DFT results

1. tetragonal MnCo4Ni3 [P-4m2, tetragonal], iron substitutional on cobalt (site 3 of 3), 25% Fe-doped: DFT-PBEsol average DOS within approximately ±0.4 eV of the Fermi level 1.212 states/eV per atom, spin polarization near the Fermi level -17.02 %, total spin magnetic moment of the cell 11.55 μB, largest local magnetic moment (spin contribution) 2.843 μB
2. B2 CoFe: WC (remark: doubtful) average DOS within approximately ±0.4 eV of the Fermi level 0.657 states/eV per atom, spin polarization near the Fermi level -55.31 %